Simulation summary

Mg5S4Se (I4/mmm), (100) surface, 3.7 Å film by rSCAN -> conduction band minimum below the vacuum level 3.2 eV
(0001)-oriented ilmenite-type ZnSnO3 surface (R-3), thickness t = 14.0 Å by DFT (LDA) -> conduction band minimum below the vacuum level 5.5 eV
GeTe (P212121), sheet, 2 layers by r2SCAN+rVV10 -> conduction band minimum below the vacuum level 3.9 eV; vs experimental value: GeTe (R3m): electron affinity 4.2 eV (2e+20 carriers per cm³, from Al-Al2O3-GeTe junction, tunnelling)
(0001)-oriented AcAt3 surface (P6_3/m), thickness t = 12.3 Å by DFT-HSE06 -> conduction band minimum below the vacuum level 3.0 eV
calcium tungsten oxide (CaWO4) (I4_1/amd), (100) slab, thickness t = 3.7 Å by DFT-PBEsol -> conduction band minimum below the vacuum level 2.9 eV
(110)-oriented ordered SnS0.2Se0.8 surface (I4/mmm), thickness t = 11.8 Å by HISS -> conduction band minimum below the vacuum level 3.4 eV
B4NP2As (Cm), (010) surface, 7.6 Å film by DFT-HSE06 -> conduction band minimum below the vacuum level 4.2 eV
(110)-oriented RbHgF2Br surface (P2_1/m), thickness t = 11.7 Å by DFT (LDA) -> conduction band minimum below the vacuum level 4.1 eV